Simulation summary

vapor-phase conversion of RuF5 to Ru(CH3CH(CH3)O)F4 by protonolysis with CH3CH(CH3)OH (byproduct HF) by PBE0-D3(BJ)//ωB97X-D3(BJ) (remark: the same calculation in ωB97M-V missed its lab check on transition metals' reaction enthalpies) => molar reaction enthalpy ΔrH at T = 298 K -80.0 kJ/mol
the gas-phase abstraction Ir(acac)(cod) + CH3 → Ir(CH3C(O)CHC(CH2)O)(cod) + CH4, acac: acetylacetonate, cod: 1,5-cyclooctadiene by r2SCAN-D4//ωB97X-D3(BJ) (remark: the same calculation in ωB97M-V missed its lab check on transition metals' reaction enthalpies) => molar reaction enthalpy ΔrH at T = 298 K -50.3 kJ/mol
gas-phase ligand exchange between Hf(CH3O)4 and Zn(C2H5)2 to form Hf(C2H5)(CH3O)3 and Zn(C2H5)(CH3O) by PW6B95-D3(BJ)//ωB97X-D3(BJ) (remark: not checked against measurements) => molar reaction enthalpy ΔrH at T = 298 K 107.7 kJ/mol
Ta(CH3O)2(CH3)Cl2 + CH3OH → Ta(CH3O)3Cl2 + CH4 (gas-phase protonolysis) by CCSD(T)//ωB97X-D3(BJ) (remark: the same calculation in ωB97M-V missed its lab check on transition metals' reaction enthalpies) => molar reaction enthalpy ΔrH at T = 298 K -156.2 kJ/mol
gas-phase protolysis Hf(N(CH3)2)3Cp + CH3OH → Hf(N(CH3)2)2(CH3O)Cp + HN(CH3)2 by PW6B95-D3(BJ)//ωB97X-D3(BJ) (remark: the same calculation in ωB97M-V missed its lab check on transition metals' reaction enthalpies) => molar reaction enthalpy ΔrH at T = 298 K -70.3 kJ/mol
the gas-phase reaction Ru(C2H5)Cp(CO)2 + SiH3NHSiH3 → Ru(N(SiH3)2)Cp(CO)2 + C2H6, second reactant: a molecular model of an imide bridge; surface modeled: silicon nitride by r2SCAN-D4//ωB97X-D3(BJ) (remark: not checked against measurements) => molar reaction enthalpy ΔrH at T = 298 K -11.7 kJ/mol
gas-phase exchange reaction of copper acetylacetonate, Cu(acac)2, with Al(C2H5)3 yielding Cu(C2H5)(acac) and Al(C2H5)2(acac), acac: acetylacetonate by PW6B95-D3(BJ)//ωB97X-D3(BJ) (remark: not checked against measurements) => molar reaction enthalpy ΔrH at T = 298 K -108.5 kJ/mol
gas-phase reaction MoCp2 + Si(OOH)(OSiH3)3 → MoH(OOSi(OSiH3)3)Cp2, second reactant: a molecular model of a hydroperoxide; surface modeled: silica by PBE0-D3(BJ)//ωB97X-D3(BJ) (remark: not checked against measurements) => molar reaction enthalpy ΔrH at T = 298 K -147.5 kJ/mol
O + In(CH3)3 → OH + In(CH2)(CH3)2 (abstraction, gas phase) by CCSD(T)//ωB97X-D3(BJ) => molar reaction enthalpy ΔrH at T = 298 K -7.6 kJ/mol
gas-phase Ir(acac)(CO)2 + CH3SH → Ir(CH3S)(CO)2 + Hacac, Hacac: acetylacetone (enol), acac: acetylacetonate by ωB97M-V//ωB97X-D3(BJ) (remark: this method missed its lab check on transition metals' reaction enthalpies) => molar reaction enthalpy ΔrH at T = 298 K 98.5 kJ/mol, Gibbs free energy of the products relative to the reactants at 100 °C and 1 bar 90.6 kJ/mol, Gibbs free energy of the products relative to the reactants at 200 °C and 1 bar 88.2 kJ/mol, Gibbs free energy of the products relative to the reactants at 300 °C and 1 bar 85.9 kJ/mol, Gibbs free energy of the products relative to the reactants at 400 °C and 1 bar 83.6 kJ/mol
vapor-phase conversion of RhH(CO)3 into RhH2(GeH3)(CO)3 via GeH4 oxidative addition by PW6B95-D3(BJ)//ωB97X-D3(BJ) (remark: the same calculation in ωB97M-V missed its lab check on transition metals' reaction enthalpies) => molar reaction enthalpy ΔrH at T = 298 K -46.4 kJ/mol
ligand-exchange channel of the gas-phase Nb(CH3)3Cl2 + SiH3N(CH3)2 reaction leading to Nb(N(CH3)2)(CH3)3Cl + SiH3Cl by CCSD(T)//ωB97X-D3(BJ) (remark: not checked against measurements) => molar reaction enthalpy ΔrH at T = 298 K 11.1 kJ/mol
gas-phase reaction MoCp2 + B(OH)(OSiH3)2 → MoH(OB(OSiH3)2)Cp2, second reactant: a molecular model of boron's hydroxyl; surface modeled: silica by PBE0-D3(BJ)//ωB97X-D3(BJ) (remark: not checked against measurements) => molar reaction enthalpy ΔrH at T = 298 K -99.6 kJ/mol
the gas-phase protolysis Ru(OH)Cl3 + H2O → Ru(OH)2Cl2 + HCl by PW6B95-D3(BJ)//ωB97X-D3(BJ) (remark: the same calculation in ωB97M-V missed its lab check on transition metals' reaction enthalpies) => molar reaction enthalpy ΔrH at T = 298 K 18.5 kJ/mol
YCl3 + SiH2Cl2 → Y(SiHCl2)Cl2 + HCl (silylation, gas phase) by PW6B95-D3(BJ)//ωB97X-D3(BJ) (remark: not checked against measurements; a species has a lower isomer; an atom bridges the metal and another atom in the product) => molar reaction enthalpy ΔrH at T = 298 K 149.5 kJ/mol
gas-phase ligand exchange Ta((CH3)3CN)(N(CH3)2)3 + Al(CH3)3 → Ta((CH3)3CN)(N(CH3)2)2(CH3) + Al(N(CH3)2)(CH3)2 by r2SCAN-D4//ωB97X-D3(BJ) (remark: not checked against measurements) => molar reaction enthalpy ΔrH at T = 298 K -0.8 kJ/mol